First-principles data

Compound & Space group & System & Theory & Remark & Result & measured \\
\hline
boron nitride & - & neutral V_B in a sheet, biaxial strain ε_∥ = +1.6%, cell size 32 atoms & PBE0@PBE & - & calculated widest gap near the Fermi level 2.952 eV; calculated gap between filled and empty levels 0.788 eV; net spin moment of the cell 3 μB; largest spin moment on one atom 0.295 μB & - \\
AlN & F-43m & (110) surface, 10.8 Å film & PBEsol+D3(BJ) & doubtful: it includes the strain energy of another functional's geometry & surface energy 2.9 J/m2 & - \\
HfAl & - & (11-20) film, about 8 Å thick, with Mn for the outermost Al & r²SCAN & - & magnetic moment 0.6 μB/atom & - \\
(010)-oriented zinc germanium nitride surface & P2_1/c, #14 & slab thickness = 6.4 Å & PBEsol & - & ionization potential 5.8 eV & - \\
rutile VO2 & P42/mnm & (100) surface, 11.3 Å film & PBEsol & - & mean distance to the nearest neighbour 1.842 Å; distance between the film's outermost nuclei 11.03 Å; shortest distance between two atoms 1.743 Å & - \\
ordered Sc0.75Ga0.25N & C2/m, #12 & - & r²SCAN & - & electron effective mass 0.36 m_e & - \\
ordered Ba0.5Sr0.5TiO3 & I4mm, #107 & neutral V_O (site 1 of 2), simulation box of 30 atoms & PBEsol & - & mean outward shift of the defect site's first shell of neighbours 0.098 Å; largest shift of a host atom 0.195 Å & - \\
VWGe2Si2 & Cmmm & - & PET-OMat-S (machine-learned potential) & - & volume 14 Å³/atom & - \\
ordered Ga0.75Al0.25N & Pm, #6 & neutral V_N (site 1 of 4), simulation box of 32 atoms & PBEsol & doubtful: the moment doesn't fit the electron count, so bands are partly filled on this k-mesh & net spin moment of the cell 0.703 μB; largest spin moment on one atom 0.107 μB & - \\
Si2GeSn & P3m1 & (11-20) surface, 4.1 Å film, hydrogen-capped & PET-OMat-S (machine-learned potential) & - & surface energy relative to the bulk and H2 molecules 0.151 J/m² & - \\
Nb2RuPt & P4/mmm & (110) surface, 6.0 Å film & r²SCAN & - & mean distance to the nearest neighbour 2.670 Å; distance between the film's outermost nuclei 4.024 Å; shortest distance between two atoms 2.614 Å & - \\
Al3Sn & I4/mmm & (100) surface, 10.6 Å film & revPBE+SOC & - & work function 4.0 eV & - \\
fluorite-type CoSi2 & Fm-3m & (110) surface, 9.4 Å film & PBEsol & - & density of states within about 0.2 eV of the Fermi level 0.550 states/eV per atom & - \\
(110)-oriented zinc selenide surface & - & slab thickness = 10.1 Å & PBE & - & surface energy 0.3 J/m2 & surface energy 0.6 J/m² ((110) face, fracture energy, fracture experiments) \\
(100)-oriented ordered PtGe0.5Si0.5 surface & Pmn2_1, #31 & slab thickness = 3.6 Å & PBEsol & - & surface energy 1.1 J/m2 & - \\
ordered GaTe0.125S0.125Se0.75 & Cm, #8 & - & r2SCAN+D3(BJ) & - & volume 25 Å³/atom & - \\
Ge7C & P-3m1, #164 & - & WC & - & density of states within about 0.4 eV of the Fermi level 0.120 states/eV per atom & - \\
(100)-oriented Th2CoN3 surface & Immm, #71 & slab thickness = 7.0 Å & PBEsol & - & density of states within about 0.2 eV of the Fermi level 0.413 states/eV per atom; spin polarisation near the Fermi level 19.93 % & - \\
(0001)-oriented ilmenite-type lithium niobate surface & - & slab thickness = 9.2 Å & vdW-DF & - & calculated smallest direct gap 4.043 eV & bulk LiNbO3 (R3c): smallest direct gap 4.3 eV (single crystal, 298 K, direct transition) \\
alpha-GeSe & Pnma & - & HSE06 & - & calculated band gap 1.1 eV & band gap 1.08 eV (indirect) \\
BiSbSeTe2 & R3m, #160 & freestanding sheet, 1-layer & HSE06 & doubtful & electron affinity 4.3 eV & - \\
SrAl4 & I4/mmm, #139 & Na_Sr, 1-in-5 replacement & RPBE & doubtful: it includes the strain energy of another functional's geometry & substitution energy 1.3 eV & - \\
Ge5SiP6 & Cm & - & PBE+D3(BJ) & - & volume 20 Å³/atom & - \\
(100)-oriented lanthanum copper oxyselenide surface & P4/nmm, #129 & slab thickness = 8.0 Å & revTPSS & doubtful: it includes the strain energy of another functional's geometry & surface energy 0.8 J/m2 & - \\